Simulation summary

Formula, Symmetry, Theory, Result
K3CoBr6, #14, r²SCAN+U+rVV10, magnetic moment 0.00 μ_B/atom
EuPdTeO6, #149, DFT (r2SCAN), number of 5s electrons per tellurium atom in filled states 0.7; centroid of the occupied Te 5s PDOS (E_F = 0) -11.14 eV; number of 5p electrons per tellurium atom in filled states 1.2; centroid of the occupied Te 5p PDOS (E_F = 0) -7.23 eV; number of 2p electrons per oxygen atom in filled states 4.9; centroid of the occupied O 2p PDOS (E_F = 0) -4.47 eV
Mn4GaSiC2, #187, DFT (r2SCAN), electric field gradient V_zz at C 0.41 ×10²¹ V/m²; asymmetry parameter η of the C EFG tensor 0.00
Ca2Rh5AlB2, #127, DFT (r2SCAN), imaginary part of the interband dielectric function at 3 eV 11; imaginary part of the interband dielectric function at 5 eV 6.7
Ca6N2Te3, #139, hybrid DFT (HSE06), "calculated smallest direct band-gap energy E_g,dir 2.02 eV; calculated band gap with SOC 1.92 eV; calculated smallest direct gap including spin–orbit coupling (SOC) 1.92 eV"
Ti3Co4In, #166, DFT (r2SCAN), density of states at the Fermi energy 0.29 per eV per atom
Tl2V5O13, #107, r²SCAN+U shifted to the HSE06 gap, calculated absorption onset relative to the band gap 0.03 eV; energy at which direct absorption first reaches 10 per micrometre 2.64 eV; 589 nm absorption coefficient due to k-conserving transitions 0.00 per μm; photovoltaic efficiency limit of a 0.5 μm film from direct optical transitions 10.1 %
Tl2VBr2Cl4, #12, r²SCAN+U+rVV10, formation energy per atom -1.16 eV atom⁻¹
CsCuInCl6, #5, r²SCAN+U+rVV10, average volume per atom 30.7 Å3/atom
Y2FeSn4, #38, DFT (r2SCAN), average volume per atom 24.4 Å3/atom
AcInO3, #62, DFT (r2SCAN), average volume per atom 14.7 Å3/atom
Ag2GeSiS4, #31, DFT (r2SCAN), electric field gradient V_zz at Ag 4.47 ×10²¹ V/m²; asymmetry parameter η of the Ag EFG tensor 0.85; electric field gradient V_zz at Ge -8.54 ×10²¹ V/m²; asymmetry parameter η of the Ge EFG tensor 0.47; Ge NQCC (absolute value) 40.5 MHz; highest Ge NQR frequency 6.62 MHz
LaMg2InSn, #107, DFT (r2SCAN), average atomic basin volume of lanthanum from Bader analysis 27.1 Å³; average atomic basin volume of magnesium from Bader analysis 8.2 Å³; average atomic basin volume of indium from Bader analysis 44.4 Å³; average atomic basin volume of tin from Bader analysis 45.2 Å³
K3YSb2Te6, #12, r²SCAN+rVV10, density-of-states mass of conduction electrons 0.85 m_0; N_c at 300 K 2e+19 per cm³; energy difference between the first and second conduction bands 0.33 eV; m_h 0.64 m_0; effective hole mass for density of states calculations 3.7 m_0; effective density of states at the valence band edge at 300 K 1.8e+20 per cm³
Gd6Zn23, #225, DFT (r2SCAN), average volume per atom 17.4 Å3/atom
Ca3Ga2Si, Pnma, DFT (r2SCAN), "Drude plasma energy ħΩ_p 2.35 eV; rms electron group velocity at E_F 3.05 ×10⁵ m/s; ρλ 30.6 ×10⁻¹⁶ Ω m²; ħω_p,min 1.18 eV; maximum plasma frequency 3.67 eV; ρλ along the most favorable axis 13.6 ×10⁻¹⁶ Ω m²"
CaIn6Sn2, #164, DFT (r2SCAN), number of 5s electrons per indium atom in filled states 1.3; centroid of the occupied In 5s PDOS (E_F = 0) -4.70 eV; number of 5p electrons per indium atom in filled states 1.8; centroid of the occupied In 5p PDOS (E_F = 0) -3.53 eV; number of 5s electrons per tin atom in filled states 1.5; centroid of the occupied Sn 5s PDOS (E_F = 0) -6.93 eV
SrAuZn2Si, I4mm, DFT (r2SCAN), imaginary part of the interband dielectric function at 3 eV 15; imaginary part of the interband dielectric function at 5 eV 6.3
C18H28N2O9, C2, r²SCAN+rVV10, energy above the ground-state hull 223 meV per atom; E_coh 4.56 eV atom⁻¹; volumetric mass density 1.41 g cm⁻³
LaCu3Ni4O12, Im-3, r²SCAN+U, site-projected magnetic moment of Cu 0.11 Bohr magnetons; site-projected magnetic moment of Ni 1.16 Bohr magnetons; site-projected magnetic moment of O -0.09 Bohr magnetons
Y2MnCrO6, #14, hybrid DFT (HSE06), "calculated smallest direct band-gap energy E_g,dir 2.76 eV"
MnZr4(PO4)6, #148, r²SCAN+U, formation energy per atom -3.01 eV atom⁻¹
GdAuPb, #216, DFT (r2SCAN), average atomic basin volume of gadolinium from Bader analysis 19.3 Å³; average atomic basin volume of gold from Bader analysis 28.8 Å³; average atomic basin volume of lead from Bader analysis 31.9 Å³
Ti5Ta5Si6, Amm2, DFT (r2SCAN), mean net atomic charge of Ti from Bader analysis 1.17 e; mean net atomic charge of Ta from Bader analysis 0.69 e; mean net atomic charge of Si from Bader analysis -1.55 e